compound & case & functional & remark & standard deviation over atoms of the initial-state Zr 3d shift [eV] \\
\hline
amorphous ZrO2 between TiN(001) electrodes & mean line of the regular Zr atoms 3 to 5.5 Å from the metal in the amorphous ZrO2 in a stack & PBEsol on r2SCAN geometries & one small model of the interface; the stack has a lower, rebuilt form & 0.23 \\